Computed values

According to harmonic transition-state theory on r²SCAN+rVV10//rev-vdW-DF2, cyclo[CH(SiCl₂)CHCHCHCH]_ads → cyclo[CH(SiCl)CHCHCHCH]_ads + Cl_ads at the Co/Si-terminated CoSi(100) surface (remark: the same calculation in rev-vdW-DF2 missed its lab check on barriers; the slab's lower magnetic state isn't used) has a log10 of the forward rate constant in s⁻¹ at 200 °C of 11.1, a log10 of the forward rate constant in s⁻¹ at 300 °C of 11.2, a log10 of the forward rate constant in s⁻¹ at 400 °C of 11.3 and a lg(k_rev/s⁻¹) at 300 °C, site-normalised, unit coverages of 10.1.

According to rev-vdW-DF2, HCO(ads) on Ru(10-11) has a Bader charge on the adsorbate (net) of -0.72 e, a Δφ on adsorption at 0.93 nm² per adsorbate of -0.11 eV and a highest harmonic vibrational frequency of the adsorbate of 2888 1/cm.

According to r²SCAN+rVV10, wurtzite AlN with Mg on 8.33% of the cation sites and Hf on 8.33% of the cation sites ((0001) film at 0% biaxial strain, one quasi-random Al40Mg4Hf4N48 cell) (remark: this method missed its lab check) has an ordinary component of the high-frequency dielectric tensor, E ⊥ c of 4.49 and a high-frequency relative permittivity ε_∞ along c of 4.74.

At the LAK + defect scattering theory level, Cl in an interstitial position in vanadium disilicide (#180) (remark: not checked against measurements; only the initial slope, as a whole at.% may add far less) shows a Tr(Δρ_0)/(3c) (c → 0) of 99.9 μΩ cm per at.%.

At the PBEsol ΔSCF on HSE06 geometries level, a Si atom (bonded to 1 O at 1.64 Å, 1 N at 1.74 Å and 2 Si at 2.37 to 2.38 Å; 1.4 Å from the defect's centre; 1.1 Å into the amorphous Si4O5N2 from the interface) at an O vacancy (charge 0; 1.3 Å into the amorphous Si4O5N2 from the interface) in a stack of Si(001) with an overlayer of Si₄O₅N₂ (remark: atoms' shifts narrowly missed their lab check; one small model of the interface; the frozen core made Si's shifts 12% too large in test molecules) shows a XPS binding-energy shift of Si 2p from the same atom's defect-free value of -0.54 eV, an initial-state part of the defect-induced Si 2p BE shift (same atom, with vs. without the defect) of -0.21 eV and a Si 2p ΔBE, final-state part (with defect minus without, same atom) of -0.33 eV.

At the DFT (r2SCAN) level, interstitial Si in dinickel silicide (#62) (remark: not checked against measurements; its lowest form is Si on Ni's site plus Ni interstitial) shows a migration volume along b of 2.5 Å^3, a ν_0 (Vineyard), b-axis hop of 3.3 THz and a modulus of the imaginary phonon frequency at the saddle-point configuration, jump along [010] of 2.1 THz.

According to ωB97M-V/SMD//B3LYP-D4 with no outer waters, the water-solvated [Zr(C₂H₃O₂)₂(OH)₂(H₂O)] complex (distorted pentagonal bipyramidal, singlet, ligand bound by 4 carboxyl O; ligand, in any protonation state: acetate) has a smallest Wiberg index between zirconium and a coordinated carboxyl oxygen of 0.34, a highest Zr–O(carboxyl) Wiberg bond order of 0.37, a smallest WBI between Zr and coordinated OH⁻ of 0.86, a highest Wiberg bond index (WBI) between Zr and a hydroxide ligand of 0.95 and a Wiberg bond order between Zr and coordinated water of 0.28.

According to r²SCAN-D4//ωB97X-D3(BJ), the gas-phase oxidative-addition pathway from CuCl + SiH₂Cl₂ to CuH(SiHCl₂)Cl (remark: the same calculation in ωB97M-V missed its lab check on activation energies; part of the path wasn't followed, so the barrier may be higher) has a transition-state enthalpy at 298 K (relative to the separated reactants, triplet path) of 178.4 kJ/mol.

According to PBEsol ΔSCF on r²SCAN+rVV10 geometries, a surface O atom (bonded to Zn, and to Zr of the adsorbate; 0.5 Å above the adsorbate-free surface's top heavy atom) beside the adsorbed product of the step O-H* + ZrCl4 → O-ZrCl3* + HCl on hydroxylated (0001) slab of wurtzite ZnO (bridging OH: 5.6 nm⁻²) (coverage 0.92 × 10¹⁴ cm⁻²) (remark: its lab check passed, but had no case like this; the slab has an unscreened polarization field; the slab's own field lowers the top's lines by roughly 0.2 eV against the substrate's; the product may have lower forms) has a binding energy E_b of the oxygen 1s level with respect to the vacuum level of the surface without adsorbates (calibrated to one measured line) of 533.00 eV and a XPS chemical shift of O 1s from the substrate component of -0.52 eV.

At the DFT (r2SCAN) level, chlorine atom replacing iridium at the Σ3 [1-10](111) symmetric tilt grain boundary in IrAl of CsCl type (substitutional at the most compressed Ir site, one solute per 0.62 nm²) (remark: not checked against measurements; the solute relaxes over 1 Å off that site) shows an energy change on moving the solute from a substitutional site in bulk IrAl to the segregation site of -1.21 eV.

At the PBEsol on r²SCAN+rVV10 geometries level, rocksalt MgO with 1 Mg replaced by Be in a supercell of 16 formula units ((111) film clamped to the lattice of TiN, space group Cm, pseudocubic axes a ≤ b ≤ c) (remark: this method missed its lab check) shows an optical dielectric constant along the a axis of 3.20, a bb component of the electronic dielectric tensor of 3.20 and an ε_∞ (E ∥ c) of 3.20.

According to r²SCAN+rVV10, a slab model of the orthorhombic Pca21 HfO₂ (101) surface (free-standing, 8 cation layers) (polarization along c, 2 F⁻ adsorbed on the positive surface and 2 O replaced by F on the negative surface per 36 Å² cell) (remark: not checked against measurements; it may have no barrier to the lower form; only metastable; the k-mesh can miss a band edge) has an ionisation potential at the positive polar surface of 7.07 eV, an ionisation energy I of the surface with negative bound charge of 6.61 eV, an E_ea (positively polarised face) of 3.40 eV, an electron affinity of the negative polar surface of 2.93 eV and a calculated VBM–CBM gap (counting any surface states) of 3.7 eV.

According to scalar-relativistic CCSD(T), the neon–bismuth neutral-atom pair in isolation (lowest-energy electronic solution found, vs. two non-interacting atoms) (remark: not checked against measurements) has an interaction potential at an internuclear distance of 0.8 Å of 270.3 eV.

According to r²SCAN + Boltzmann transport with a constant mean free path, moncheite (platinum ditelluride) (after r2SCAN structural relaxation) (remark: not checked against measurements; without dispersion, so weakly bound layers or chains may lie too far apart) has a transverse orbital magnetoresistance ratio averaged over three axes for field times mean free path of 100 T nm of 1.9 %, a transverse orbital magnetoresistance ratio averaged over three axes for field times mean free path of 1000 T nm of 65 %, an orbital contribution to the longitudinal magnetoresistance at Bλ = 100 T nm, averaged over x, y and z of 1.5 % and an orbital contribution to the longitudinal magnetoresistance at Bλ = 1000 T nm, averaged over x, y and z of 50 %.

According to hybrid DFT (HSE06), an O vacancy in a stack of amorphous Al2O3 between Mo(110) electrodes with 6.2 more O per nm² (3.7 Å from the electrode's outer plane at interface 1, in the amorphous Al2O3, at a site bonded to 3 Al, 8.9×10¹³ per cm²) (remark: one site in one model) has a minimum Al–Al separation across the vacancy of 2.69 Å.

At the r²SCAN with a full core hole level, an O atom (neighbours Ga at 1.79 Å (which has 4 O), Ga at 1.88 Å (5 O), Zn at 2.01 Å (5 O)) in a-InGaZnO₄ obtained at a quenching rate of 270 K ps⁻¹ (quenched configuration 4, free of defects, after an energy-lowering rearrangement, broadening width 1 eV, measured ZnO peak used as the energy calibration standard) (remark: such values missed their lab check; a learned potential made the glass) shows a photon energy at which the O K-edge absorption cross section first reaches 0.25 Mb of 532.30 eV, a centroid energy of the O K-edge absorption spectrum between 528 and 548 eV of 538.63 eV, an O K-edge XANES peak energy (peak 1 of 2) of 535.6 eV and an E_peak (O K-edge XAS, 2nd of 2 peaks) of 539.6 eV.